DFT results

Compound & Space group & Case & Theory & Result \\
\hline
rock-salt YAs & Fm-3m & -2.25% uniaxial strain along [001] & DFT (PBE) & lowest zone-centre optic mode frequency (negative when imaginary) 172.4 cm⁻¹ \\
rhombohedral Al$_{5}$Sb$_{4}$Bi & R3m & - & hybrid DFT (HSE06) & calculated E$_{gap}$ 1.6 eV \\